{"formula": "Ge", "sg": "Fd-3m, #227", "case": "Ge-site Si at the (111) ESF, in the q = 0 charge state", "xc": "PBEsol on rescaled r2SCAN geometries (VASP)", "remark": "not checked against measurements", "ΔE_seg (site adjacent to the fault plane, nearest position, negative = segregation favored) [eV]": -0.011}
{"formula": "interstitial hydrogen in low-density amorphous InGaZnO4 (5.53 g/cm³)", "xc": "HSE06 (relaxed in HSE06)", "remark": "a learned potential made the glass; not checked against measurements; the RPA puts such levels lower in energy", "standard deviation across samples of the (+1/-1) charge transition level, using the most stable site for each charge state (hydride only for charge -1) [eV]": 0.10}
{"formula": "5-layer stack of WS2 in AbA CaC AbA CaC AcA stacking", "case": "anion positions in capital letters, lowest atomic plane first", "xc": "DFT (LDA)", "remark": "not checked against measurements", "lattice constant a (taken from the isolated layer and kept fixed) [Å]": 3.131, "potential step (top vacuum minus bottom vacuum) [mV]": 79.7, "vertical electric polarisation P_2D (upwards taken as positive) [pC/m]": 0.706}
{"formula": "4H-SiC", "sg": "P63mc, #186", "case": "O_{C}–H_{i} complex, 4H polytype, charge +1, C1 symmetry, local vibrational mode: the highest of 4, mainly a stretch of Si-H", "xc": "DFT-r2SCAN", "remark": "the structure may be metastable in r2SCAN", "fraction of the mode's kinetic energy localized on the defect's H atom": 0.97, "angle of the mode eigenvector to the crystallographic c axis at the defect's hydrogen atom [deg]": 80}
{"formula": "methylated a-SiO2 (SiOCH model) with 2.8 Si-CH3 and 1.4 OH per nm²", "case": "reaction O-[C3H9Si]* + SiH2(NEt2)2 → O-SiH2(NEt2)* + [C3H9Si]NEt2 (SiH2(NEt2)2 = bis(diethylamino)silane) at a full inhibitor layer of (dimethylamino)trimethylsilane (bound by SiMe3(NMe2) + H* → SiC3H9* + C2H7N; 0.7 per nm²), 1.45 nm² surface unit cell", "xc": "r2SCAN+rVV10", "remark": "an unconfirmed saddle; one patch of a glass that a learned potential made; the slab may have a lower form", "shorter active Si-N distance in the transition state [Å]": 1.82, "longer reacting Si-N distance at the transition state [Å]": 2.30, "shorter active Si-O distance in the transition state [Å]": 1.78, "longer reacting Si-O distance at the transition state [Å]": 2.56}
{"formula": "a-In–Ga–Zn–O with cation ratio In:Ga:Zn = 1:3:2", "case": "Zn atom (bonded to 4 O at 1.87 to 2.10 Å), sample 4, generated by quenching, no defect introduced", "xc": "r2SCAN with semicore states", "remark": "such values missed their lab check; a learned potential made the glass", "⁶⁷Zn quadrupole coupling constant (C_Q) [MHz]": 24.6}
{"formula": "gas-phase dissociative ionization e⁻ + CuCp(SMe2) → Cu(SMe2) + Cp⁺ + 2 e⁻", "xc": "r2SCAN-D4//ωB97X-D3(BJ)", "remark": "not checked against measurements", "reaction threshold energy from thermochemistry at 0 K [eV]": 11.59}
{"formula": "Ge2 In1 La2", "sg": "P4/mbm, #127", "case": "at the r2SCAN equilibrium geometry", "xc": "LAK", "average Fermi velocity [×10⁵ m/s]": 4.89}
{"formula": "reaction Ir(EtCp)(chd)* → Ir(chd)* + (EtCp)* on Ir(211)", "case": "chd: 1,3-cyclohexadiene", "xc": "rev-vdW-DF2", "remark": "this method puts whole depositions too far uphill", "reaction energy with each species adsorbed separately [eV]": -1.40}
{"formula": "bare Cu(111)", "case": "reaction [C4H9S]* + Ru(tmm)(CO)3 → [C4H9S]Ru(tmm)(CO)2* + CO (Ru(tmm)(CO)3 = tricarbonyl(trimethylenemethane)ruthenium) at a full inhibitor layer of butanethiol (bound by BuSH → C4H9S* + ½ H2; 6.1 per nm²), 1.48 nm² cell, gas at 10 Pa", "xc": "transition-state theory on optB88-vdW//r2SCAN+rVV10", "remark": "not checked against measurements; from a constrained structure, not a true saddle; the final products' energy is unknown; with estimated vibrations", "lg(r_net / s⁻¹) per site, competing pathways excluded, T = 150 °C": -85.5, "lg(r_net / s⁻¹) per site, competing pathways excluded, T = 250 °C": -69.3, "lg(r_net / s⁻¹) per site, competing pathways excluded, T = 350 °C": -58.2}
{"formula": "Si dangling bond (backed by two Si and one O) with added F near the interface of HfO2/nitrided SiO2 on Si(001)", "case": "at a depth of 0.4 Å in Si, measured from interface 4 between its lower (001) face and SiO2", "xc": "DFT-r2SCAN", "remark": "one site in one model; the site was built around H, so may be tight; a lower structure may be missing; not checked against measurements", "passivation reaction energy ΔEr (products minus reactants, F2 molecules as the atom reservoir, EF at mid-gap of Si) [eV]": -5.47, "HF passivation energy E_pass with 1/2 H2 evolved (EF = Ev + Eg/2 of Si, exothermic if negative) [eV]": -2.65}
{"formula": "Nb_2 cluster supported on a MoS2 monolayer", "case": "prior to any reaction with the substrate", "xc": "r2SCAN+rVV10", "remark": "this method missed its lab check; the heaped form may be barely stable, or a saddle", "energy of the heaped or upright form less the flat-lying form [eV]": 1.89}
{"formula": "bare Si(100), with buckled dimers (p(2×2))", "case": "Si atom (in SiH3; bonded to 3 H, and to Si of the surface; one of 2 alike) of reacted Si2H6 (split into 2 × SiH3 (on Si)), coverage 0.85 per nm²", "xc": "r2SCAN+rVV10", "remark": "other products may be lower", "r(Si-H) [Å]": 1.49, "Si–Si bond length to the surface [Å]": 2.34, "perpendicular height above the outermost heavy atom of the adsorbate-free substrate [Å]": 1.9}
{"formula": "amorphous In-Ga-Zn oxide (In:Ga:Zn = 1:1:2)", "case": "Zn atom (with a share of the trapped electrons; neighbours O at 1.93, 2.05 and 2.25 Å; nearest metal Ga at 2.41 Å; 4.02 Å from the defect) at interstitial H (charge -1; as a hydroxyl; nearest metals Zn at 2.3 Å, Zn at 2.3 Å, Ga at 2.5 Å, Ga at 2.8 Å and In at 3.0 Å)", "xc": "LAK on r2SCAN geometries", "remark": "such values missed their lab check; a learned potential made the glass; metals trap two of the electrons, and in HSE06 such forms are almost never as stable as charge +1", "⁶⁷Zn quadrupole coupling constant (C_Q) [MHz]": 30.5, "EFG tensor asymmetry": 0.82}
{"formula": "scandium-doped tetragonal ZrO2 (space group P42/nmc) with Sc on 6.25% of its cation sites and compensating vacancies on 1.56% of its O sites", "case": "in-plane cell vectors of the polar phase's (111) plane scaled by +2% biaxial strain, own orientation of lowest energy, one special quasi-random Zr30Sc2O63 cell", "xc": "r2SCAN+rVV10", "remark": "the tetragonal cell is distorted, and is tetragonal only on average", "mean atomic charge of Sc from Bader analysis [e]": 2.11, "mean atomic charge of Zr from Bader analysis [e]": 2.69, "mean atomic charge of O from Bader analysis [e]": -1.35}
{"formula": "gas-phase dissociation Mo(MeCp)⁺ → Mo + MeCp⁺", "xc": "ωB97M-V//ωB97X-D3(BJ)", "remark": "not checked against measurements; a ground state's spin is unsure", "D(0 K) [eV]": 4.69}
{"formula": "gaseous CH2FCN", "case": "name: fluoroacetonitrile", "xc": "binary-encounter-Bethe (BEB) theory on Hartree-Fock orbitals with an ωB97M-V threshold", "remark": "not checked against measurements; its ionization threshold is unsure", "total cross section for ionization by electron impact at 200 eV [Å²]": 5.15, "total cross section for ionization by electron impact at 500 eV [Å²]": 3.23, "total cross section for ionization by electron impact at 1000 eV [Å²]": 2.01}
{"formula": "adsorbed RuH(PF3) on Al-terminated RuAl(100)", "xc": "rev-vdW-DF2", "remark": "this method missed its lab check", "ΔE_form (ref. Ru(s), HF(g), PH3(g), H2(g)) [eV]": -2.43}
{"formula": "gas-phase dissociative ionization e⁻ + InMe2Et → InMe2 + C2H5⁺ + 2 e⁻", "xc": "ωB97M-V//ωB97X-D3(BJ)", "remark": "not checked against measurements", "reaction threshold energy from thermochemistry at 0 K [eV]": 10.48}
{"formula": "amorphous In-Zn oxide (In:Zn = 1:3)", "case": "O atom (bonded to 3 In and 1 Zn; 1.59 Å from the defect) at interstitial H (charge -1; as a hydroxyl; nearest metals In at 2.3 Å, Zn at 2.4 Å, Zn at 2.6 Å, In at 2.7 Å and Zn at 2.7 Å)", "xc": "DFT-r2SCAN", "remark": "such values missed their lab check; a learned potential made the glass; it may ionize in a larger cell; metals trap two of the electrons, and in HSE06 such forms are almost never as stable as charge +1", "¹⁷O quadrupolar coupling constant C_Q [MHz]": 1.88, "EFG tensor asymmetry": 0.52}
{"formula": "HfO2, o-phase, Pbca, antipolar", "case": "epitaxial constraint: polar phase (101), biaxial strain -2%, orientation chosen by lowest energy for this phase", "xc": "DFT-PBEsol", "remark": "not checked against measurements", "film energy relative to the polar orthorhombic phase (Pca2_1) film [meV per formula unit]": -25.6}
{"formula": "CH3CHCH2 adsorbed on Mo(110)", "xc": "rev-vdW-DF2", "nearest surface Mo distance from adsorbate C [Å]": 2.19, "nearest surface Mo distance from adsorbate H [Å]": 2.03, "longest C-H bond length in the adsorbate [Å]": 1.16, "longest carbon-carbon bond length in the adsorbate [Å]": 1.52}
{"formula": "[MoO3(C2H4NO2)(OH)]2- + C2H5NO2 = [MoO3(C2H4NO2)2]2- + H2O (aqueous)", "case": "ligand, in any protonation state: glycinate", "xc": "ωB97M-V/SMD//B3LYP-D4 with no outer waters", "remark": "not checked against measurements, and ωB97M-V/SMD's mean absolute error on binding constants is 8.1 log units", "log Keq at 25 °C": 4.6, "standard Gibbs energy of reaction (ΔrG°) at 25 °C [kJ/mol]": -26.4}
{"formula": "SiF3CH3_ads → SiF2CH3_ads + F_ads on silicon-terminated TaSi2(10-12)", "xc": "RPBE//rev-vdW-DF2", "remark": "not checked against measurements", "reaction energy with each species adsorbed separately [eV]": 0.21}
{"formula": "B-doped wurtzite AlN with B on 4.17% of cation sites", "case": "Al46B2N48 SQS (one configuration), (0001) film strained biaxially by -2%, homogeneous +P to -P or reverse switching through the layered hexagonal structure", "xc": "DFT-r2SCAN", "c-axis spontaneous polarization, half the polarization change on switching [μC/cm2]": 146.4}
{"formula": "freestanding (-111)-oriented monoclinic Hf0.5Zr0.5O2 (P21/c) thin film with a thickness of 5 cation layers", "case": "clean slab, biaxial strain ε = +3%, Hf planes alternating with Zr planes", "xc": "r2SCAN+rVV10", "remark": "not checked against measurements", "average metal–oxygen bond distance for surface O bonded to 2 cations [Å]": 1.99, "average net atomic charge (Bader) of surface oxygen with 2 cation neighbors [e]": -1.21, "average metal–oxygen bond distance for surface O bonded to 3 cations [Å]": 2.19, "average net atomic charge (Bader) of surface oxygen with 3 cation neighbors [e]": -1.34, "average metal–oxygen bond distance for surface O bonded to 4 cations [Å]": 2.23, "average net atomic charge (Bader) of surface oxygen with 4 cation neighbors [e]": -1.36}
{"formula": "aqueous cleavage of the Si-O bond of SiF-O at a corner of the cube Si8O12, whose other corners bear H (a cluster model of SiO2) by water", "case": "associative route in pure H₂O, 3 explicit waters in addition to the reactants", "xc": "ωB97M-V/SMD//B3LYP-D4", "remark": "this method missed its lab check", "relative electronic energy of the product complex (separated reactants set to zero) [kJ/mol]": -29.8}
{"formula": "Zn/Hf co-substituted wurtzite Al0.75Sc0.25N with cation-site fractions of 8.33% Zn and 8.33% Hf", "case": "stress-free, Al28Sc12Hf4Zn4N48 SQS supercell, one configuration", "xc": "DFT-PBEsol", "remark": "not checked against measurements", "unit-cell dimension a [Å]": 3.289, "c-axis lattice parameter [Å]": 4.995}
{"formula": "Rh", "sg": "Fm-3m, #225", "case": "free-standing wire, 0.56 nm across and running along [111],, 12-atom repeat unit, axial transport at 300 K", "xc": "DFT-r2SCAN", "remark": "not checked against measurements; a lower magnetic state may have been missed; magnetic here, unlike the bulk, perhaps spuriously; another spin state competes", "ballistic Landauer conductance [G₀]": 2.96, "specific ballistic conductance Gb/A [×10¹⁵ S/m²]": 0.915, "ballistic conductance per unit area relative to bulk": 0.414, "electrical conductivity normalized to the bulk value for the same constant relaxation time": 0.316, "relative contribution of the majority spin channel to the total ballistic conductance [%]": 34}
{"formula": "SiCl* dissociation to Cl* and Si* on the Si-terminated (112) surface of tetragonal WSi2", "xc": "harmonic transition-state theory on rev-vdW-DF2", "remark": "this method missed its lab check on barriers", "log₁₀ of the forward rate constant kf (s⁻¹) at 200 °C": 9.2, "log₁₀ of the forward rate constant kf (s⁻¹) at 300 °C": 9.8, "log₁₀ of the forward rate constant kf (s⁻¹) at 400 °C": 10.2, "log10 of the reverse reaction rate per site in s⁻¹ at unit coverages and 300 °C": 4.3}
{"formula": "[Ti(H3SiO4)2(H2O)4]2+ (solvent: water)", "case": "octahedral, singlet, ligand bound by 2 O, protonated at O ×6; ligand, in any protonation state: silicate", "xc": "B3LYP-D4/C-PCM with no outer waters", "largest harmonic wavenumber [cm-1]": 3813}
{"formula": "C1 Nb1", "sg": "Fm-3m, #225", "case": "point defect Mo_{Nb}, rich limits from the elemental reference phases or the onset of spontaneous vacancy formation, neglecting secondary compound phases", "xc": "DFT-r2SCAN", "remark": "not checked against measurements", "solution energy of Mo under Nb-rich conditions, relative to bulk Mo [eV]": 0.26, "solution energy of Mo under C-rich conditions, relative to bulk Mo [eV]": 0.20}